Computed values

According to DFT (r2SCAN), BaCu₂P₂ in No. 139 has a mass per unit volume of 5.63 g cm⁻³, an atomisation energy per atom of 3.96 eV/atom and a DOS(E_F) of 0.50 per eV per atom.